{"compound": "orthorhombic NiRu7Si12", "space_group": "C222, orthorhombic", "method": "MACE-MPA-0 (machine-learned potential)", "B0 [GPa]": 212}
{"compound": "TaNi2Al3", "space_group": "P4/mmm", "method": "DFT (PBEsol)", "B0 [GPa]": 171}
{"compound": "Ba4Zn2In", "space_group": "R-3m", "method": "DFT (PBEsol)", "B0 [GPa]": 17}
{"compound": "monoclinic ZrTiVSe6", "space_group": "Cm, monoclinic", "method": "rVV10", "B0 [GPa]": 35}
{"compound": "WFe5Al4", "space_group": "P4/mmm", "method": "DFT (PBEsol)", "B0 [GPa]": 204}
{"compound": "Sc4Sb3S", "space_group": "Cmmm", "method": "PET-MAD-S 1.6 (machine-learned potential)", "B0 [GPa]": 69}
{"compound": "orthorhombic Hf3Ti2In", "space_group": "Cmmm, orthorhombic", "method": "PET-OMAD-S (machine-learned potential)", "B0 [GPa]": 98}
{"compound": "tetragonal RhAgAuZn3", "space_group": "I4/mmm, tetragonal", "method": "PET-OMAD-S (machine-learned potential)", "B0 [GPa]": 134}
{"compound": "monoclinic Ti3Te2Se2", "space_group": "Pm, monoclinic", "method": "MACE-MPA-0 (machine-learned potential)", "B0 [GPa]": 47}
{"compound": "tetragonal FeNbGe2", "space_group": "P4/nmm, tetragonal", "method": "r2SCAN meta-GGA", "B0 [GPa]": 155}
{"compound": "alpha-dititanium trioxide", "experiment": "bulk modulus = 207.6 GPa (adiabatic)", "method": "r2SCAN meta-GGA", "B0 [GPa]": 232}
{"compound": "orthorhombic BiSbSe3", "space_group": "Pmn21, orthorhombic", "method": "PET-OMat-S+D3(BJ) (machine-learned potential)", "B0 [GPa]": 33}
{"compound": "tetragonal La2Ni2Sn", "space_group": "P4/mbm, tetragonal", "method": "PET-OMat-S (machine-learned potential)", "B0 [GPa]": 67}
{"compound": "orthorhombic BaAlGaSe4", "space_group": "Ama2, orthorhombic", "method": "DFT (PBEsol)", "B0 [GPa]": 30}
{"compound": "Sr3PbTe4", "space_group": "P4/mmm", "method": "PET-OMAD-S (machine-learned potential)", "B0 [GPa]": 34}
{"compound": "hexagonal Sc3Ru2PdIn3", "space_group": "P-62m, hexagonal", "method": "PET-OMAD-S (machine-learned potential)", "B0 [GPa]": 116}
{"compound": "monoclinic Y6PSe3S2", "space_group": "C2/m, monoclinic", "method": "DFT (PBEsol)", "B0 [GPa]": 90}
{"compound": "orthorhombic SnGe2Se2Te", "space_group": "Cmc21, orthorhombic", "method": "DFT (PBEsol)", "B0 [GPa]": 33}
{"compound": "Mo2CrRuN4", "space_group": "P-3m1", "method": "MACE-MPA-0 (machine-learned potential)", "remark": "doubtful: the cell is unstable against strain in DFT", "B0 [GPa]": 334}
{"compound": "monoclinic strontium monoaluminate", "space_group": "C2, monoclinic", "method": "DFT (PBEsol)", "B0 [GPa]": 80}
{"compound": "monoclinic FeCo3Rh4As8", "space_group": "Cm, monoclinic", "method": "PET-OMat-S (machine-learned potential)", "B0 [GPa]": 149}
{"compound": "ScAuZnAl", "space_group": "F-43m", "method": "DFT (PBEsol)", "B0 [GPa]": 113}
{"compound": "cubic Ni3RhAl8", "space_group": "Pm-3m, cubic", "method": "DFT (PBEsol)", "B0 [GPa]": 123}
{"compound": "orthorhombic NiPt7Cu", "space_group": "Imm2, orthorhombic", "method": "EAM (force field)", "B0 [GPa]": 267}
{"compound": "tetragonal CdCoOS", "space_group": "P4/nmm, tetragonal", "method": "DFT (PBEsol)", "B0 [GPa]": 93}
{"compound": "tetragonal YAgTe2", "space_group": "P-421m, tetragonal", "method": "r2SCAN meta-GGA", "B0 [GPa]": 45}
{"compound": "orthorhombic Mg2La3Pt2AuIn", "space_group": "Amm2, orthorhombic", "method": "MACE-MPA-0 (machine-learned potential)", "B0 [GPa]": 68}
{"compound": "tetragonal NbRh5In4", "space_group": "P4/mmm, tetragonal", "method": "MACE-MPA-0 (machine-learned potential)", "B0 [GPa]": 148}
{"compound": "orthorhombic InGa3Al2P6", "space_group": "Pmm2, orthorhombic", "method": "MACE-MPA-0+D3(BJ) (machine-learned potential)", "B0 [GPa]": 88}
{"compound": "tetragonal PtAl4Ga", "space_group": "P4/mmm, tetragonal", "method": "HSE06 hybrid DFT", "B0 [GPa]": 104}
{"compound": "cubic BaSr3Pd", "space_group": "Pm-3m, cubic", "method": "HISS", "B0 [GPa]": 18}
{"compound": "ScSbSe", "space_group": "P4/nmm", "method": "DFT (PBEsol)", "B0 [GPa]": 61}